Relaxed structures from a DFT study of these cases:
- Nb in place of one Si atom in the top plane of the Ru/Si-terminated CsCl-type RuSi(110) surface
- Nb in place of one Si atom 2.1 Å below the Ru/Si-terminated CsCl-type RuSi(110) surface
- Nb in place of one Si atom 4.2 Å below the Ru/Si-terminated CsCl-type RuSi(110) surface

They can include metastable forms, forms that only their symmetry keeps from distorting, and reference structures, such as a clean host or a free molecule. Many lattices were held, and may come from another functional. Learned potentials proposed many of the starting structures, and made any amorphous part.

A slab (1 Nb, 36 Ru and 35 Si atoms), relaxed in rev-vdW-DF2 with the first 24 atoms held:
72
Lattice="8.7915 0 0 -2.9305 8.2887 0 0 0 23.9" pbc="T T F"
Ru 4.396 0 5.5
Si 1.954 0.691 5.5
Ru -0.488 1.381 5.5
Si 5.861 2.072 5.5
Ru 3.419 2.763 5.5
Si 0.977 3.454 5.5
Ru -1.465 4.144 5.5
Si 4.884 4.835 5.5
Ru 2.442 5.526 5.5
Si 0 6.216 5.5
Ru -2.442 6.907 5.5
Si 3.907 7.598 5.5
Si 0 0 7.572
Ru 6.349 0.691 7.572
Si 3.907 1.381 7.572
Ru 1.465 2.072 7.572
Si -0.977 2.763 7.572
Ru 5.373 3.454 7.572
Si 2.93 4.144 7.572
Ru 0.488 4.835 7.572
Si -1.954 5.526 7.572
Ru 4.396 6.216 7.572
Si 1.954 6.907 7.572
Ru -0.489 7.598 7.572
Ru 4.396 0 9.637
Si 1.951 0.689 9.647
Ru -0.48 1.384 9.628
Si 5.864 2.067 9.642
Ru 3.407 2.757 9.633
Si 0.979 3.45 9.643
Ru -1.465 4.145 9.619
Si 4.882 4.838 9.643
Ru 2.454 5.532 9.632
Si -0.002 6.222 9.642
Ru 6.341 6.905 9.628
Si 3.91 7.599 9.647
Si 0 0 11.745
Ru 6.376 0.697 11.697
Si 3.906 1.38 11.727
Ru 1.45 2.069 11.724
Si 7.807 2.778 11.707
Ru 5.361 3.45 11.674
Si 2.931 4.144 11.717
Ru 0.501 4.839 11.675
Si -1.946 5.511 11.707
Ru 4.411 6.22 11.725
Si 1.955 6.908 11.727
Ru -0.514 7.592 11.697
Ru 4.396 0 13.684
Ru 3.436 2.767 13.726
Ru -1.465 4.145 13.678
Ru 2.426 5.521 13.726
Ru 8.288 1.377 13.776
Si 5.852 2.083 13.823
Si 0.966 3.481 13.811
Si 4.896 4.809 13.811
Si 0.009 6.207 13.823
Ru -2.426 6.913 13.776
Si 1.961 0.696 13.87
Si 3.901 7.593 13.87
Ru 6.243 0.685 15.776
Ru 1.495 2.161 15.762
Ru 5.432 3.473 15.761
Ru 0.429 4.817 15.761
Ru 4.367 6.13 15.763
Ru -0.381 7.604 15.777
Si 3.866 1.487 15.949
Si 1.995 6.803 15.949
Nb 0.001 0.001 16.048
Si 7.813 2.688 16.041
Si 2.931 4.145 16.031
Si -1.951 5.603 16.041

A slab (1 Nb, 36 Ru and 35 Si atoms), relaxed in rev-vdW-DF2 with the first 24 atoms held:
72
Lattice="8.7915 0 0 -2.9305 8.2887 0 0 0 23.9" pbc="T T F"
Ru 4.396 0 5.5
Si 1.954 0.691 5.5
Ru -0.488 1.381 5.5
Si 5.861 2.072 5.5
Ru 3.419 2.763 5.5
Si 0.977 3.454 5.5
Ru -1.465 4.144 5.5
Si 4.884 4.835 5.5
Ru 2.442 5.526 5.5
Si 0 6.216 5.5
Ru -2.442 6.907 5.5
Si 3.907 7.598 5.5
Si 0 0 7.572
Ru 6.349 0.691 7.572
Si 3.907 1.381 7.572
Ru 1.465 2.072 7.572
Si -0.977 2.763 7.572
Ru 5.373 3.454 7.572
Si 2.93 4.144 7.572
Ru 0.488 4.835 7.572
Si -1.954 5.526 7.572
Ru 4.396 6.216 7.572
Si 1.954 6.907 7.572
Ru -0.489 7.598 7.572
Ru 4.394 0 9.634
Si 1.954 0.691 9.638
Ru -0.487 1.382 9.634
Si 5.857 2.066 9.645
Ru 3.416 2.761 9.634
Si 0.973 3.465 9.63
Ru 7.322 4.142 9.632
Si 4.884 4.835 9.641
Ru 2.446 5.529 9.632
Si 0.004 6.206 9.63
Ru -2.439 6.909 9.634
Si 3.911 7.604 9.645
Ru 6.349 0.691 11.7
Ru 1.453 2.1 11.67
Si 7.804 2.769 11.727
Ru 5.364 3.45 11.698
Si 2.929 4.159 11.725
Ru 0.488 4.835 11.701
Si 6.839 5.512 11.725
Ru 4.404 6.221 11.699
Si 1.964 6.901 11.727
Ru -0.477 7.57 11.669
Si 0.016 0.009 11.753
Si 3.891 1.373 11.753
Ru 7.319 4.139 13.743
Ru 2.448 5.531 13.743
Ru 8.236 1.395 13.76
Ru 3.445 2.815 13.754
Ru 6.323 6.854 13.754
Ru 1.532 8.275 13.76
Nb 1.953 0.691 13.906
Si 5.84 2.092 13.863
Si 0.974 3.447 13.851
Si 4.884 4.835 13.859
Si 0.002 6.223 13.851
Si 3.928 7.577 13.864
Ru 6.349 0.69 15.798
Ru 5.342 3.452 15.799
Ru 0.488 4.835 15.777
Ru 4.425 6.217 15.799
Ru 1.433 2.136 15.891
Ru -0.456 7.534 15.892
Si 0.018 0.008 15.967
Si 3.889 1.374 15.967
Si 7.771 2.799 15.999
Si 2.926 4.196 16.011
Si 6.841 5.474 16.011
Si 1.996 6.87 16.001

A slab (1 Nb, 36 Ru and 35 Si atoms), relaxed in rev-vdW-DF2 with the first 24 atoms held:
72
Lattice="8.7915 0 0 -2.9305 8.2887 0 0 0 23.9" pbc="T T F"
Ru 4.396 0 5.5
Si 1.954 0.691 5.5
Ru -0.488 1.381 5.5
Si 5.861 2.072 5.5
Ru 3.419 2.763 5.5
Si 0.977 3.454 5.5
Ru -1.465 4.144 5.5
Si 4.884 4.835 5.5
Ru 2.442 5.526 5.5
Si 0 6.216 5.5
Ru -2.442 6.907 5.5
Si 3.907 7.598 5.5
Si 0 0 7.572
Ru 6.349 0.691 7.572
Si 3.907 1.381 7.572
Ru 1.465 2.072 7.572
Si -0.977 2.763 7.572
Ru 5.373 3.454 7.572
Si 2.93 4.144 7.572
Ru 0.488 4.835 7.572
Si -1.954 5.526 7.572
Ru 4.396 6.216 7.572
Si 1.954 6.907 7.572
Ru -0.489 7.598 7.572
Ru 4.396 0 9.645
Si 1.954 0.676 9.645
Ru -0.485 1.383 9.637
Si 5.872 2.063 9.646
Ru 3.427 2.734 9.606
Ru -1.466 4.144 9.642
Ru 2.434 5.555 9.607
Si -0.012 6.225 9.646
Ru 6.345 6.906 9.636
Si 3.906 7.613 9.645
Si 0.984 3.458 9.659
Si 4.876 4.83 9.659
Ru 6.346 0.69 11.715
Ru 1.433 2.023 11.716
Ru 5.429 3.437 11.716
Ru 0.431 4.85 11.717
Ru 4.427 6.265 11.716
Ru -0.487 7.597 11.715
Si 3.909 1.38 11.752
Si -0.963 2.746 11.752
Nb 2.93 4.143 11.786
Si 6.823 5.541 11.752
Si 1.951 6.907 11.752
Si -2.931 8.287 11.751
Ru -0.483 1.38 13.761
Ru 3.438 2.708 13.833
Ru 7.326 4.141 13.753
Ru 2.423 5.577 13.833
Ru 6.343 6.903 13.761
Ru 1.464 8.287 13.757
Si 1.95 0.669 13.889
Si 5.878 2.06 13.886
Si 0.979 3.454 13.882
Si 4.881 4.83 13.883
Si -0.018 6.225 13.887
Si 3.91 7.615 13.889
Ru 6.357 0.692 15.821
Ru 1.464 2.068 15.813
Ru 5.377 3.451 15.812
Ru 0.481 4.833 15.812
Ru 4.394 6.216 15.813
Ru -0.499 7.592 15.821
Si -0.976 2.764 16.003
Si 2.93 4.142 16.019
Si 6.834 5.521 16.003
Si 5.86 8.287 16.013
Si 3.918 1.342 16.05
Si 1.94 6.943 16.05
